{"compound": "MoTiSi", "space_group": "P-62m", "system": "constrained to the TiCoSi lattice", "method": "r2SCAN", "calculated bandgap energy [eV]": 0.00}
{"compound": "Al4Ti8CN3", "space_group": "P2/m", "system": "biaxially strained by +1% in the (001) plane", "method": "PBEsol", "calculated bandgap energy [eV]": 0.00}
{"compound": "LiF", "space_group": "Fm-3m", "system": "P = 10 GPa", "method": "PBE0@PBE", "calculated bandgap energy [eV]": 13.54, "expt.": "LiF (Fm-3m) at ambient pressure: band gap 13.6 eV (direct, at zone centre)"}
{"compound": "scheelite-type NaO4I", "space_group": "I41/a", "system": "+3% biaxial strain in the (001) plane", "method": "GW (G0W0@PBE)", "calculated bandgap energy [eV]": 4.39}
{"compound": "SnZrPb2O6", "space_group": "Amm2", "system": "biaxially strained by -2% in the (100) plane", "method": "SCAN", "calculated bandgap energy [eV]": 3.10}
{"compound": "NaCl-type KF", "system": "constrained to the TlF lattice", "method": "WC", "calculated bandgap energy [eV]": 5.75, "expt.": "unstrained KF (rocksalt, Fm-3m): band gap 10.7 eV"}
{"compound": "Ru2Cu3NaS6", "space_group": "C2/m", "method": "AM05", "calculated bandgap energy [eV]": 0.00}
{"compound": "TaBiSr2O6", "space_group": "Pmm2", "method": "LDA", "calculated bandgap energy [eV]": 1.72}
{"compound": "VNb3C3Si", "space_group": "P3m1", "system": "-2% uniaxial strain parallel to [1-100]", "method": "PBE", "calculated bandgap energy [eV]": 0.00}
{"compound": "Mo2Se2STe", "system": "sheet", "method": "PW91", "calculated bandgap energy [eV]": 1.40}
{"compound": "Ga4TeSe2S", "space_group": "P3m1", "system": "biaxially strained by -3.6% in the (0001) plane", "method": "HSE06@PBE", "calculated bandgap energy [eV]": 0.83}
{"compound": "AlGa3InAs5", "space_group": "Imm2", "system": "ordered Imm2 structure with 40% unlike-atom pairs", "method": "PBEsol", "calculated bandgap energy [eV]": 0.36}
{"compound": "Sb2Cl3Br3", "space_group": "Pm", "method": "HSE03", "calculated bandgap energy [eV]": 3.48}
{"compound": "YB2", "space_group": "P6/mmm", "system": "constrained to the MgB2 lattice", "method": "PBE", "calculated bandgap energy [eV]": 0.00, "expt.": "unstrained YB2 (phase not stated): band gap 0 eV (metallic, no gap)"}
{"compound": "WS2", "system": "sheet", "method": "HSE06", "calculated bandgap energy [eV]": 2.47}
{"compound": "AlGa3InSb5", "space_group": "R3m", "method": "PBE", "calculated bandgap energy [eV]": 0.00}